Computed values

We ran MACE-MPA-0+D3(BJ) (machine-learned potential) on tetragonal LiYTe2 (I41/amd, no. 141) and found that its bulk modulus is 39 GPa. We ran HISS on hexagonal Ba3La (P-6m2, no. 187) and found that its bulk modulus is 11 GPa. We ran PET-OMat-S (machine-learned potential) on tetragonal Ir2ZnAl (P4/mmm, no. 123) and found that its bulk modulus is 211 GPa. When Ti5Te (Cmmm) is calculated with GGA-PBEsol, the bulk modulus is 119 GPa.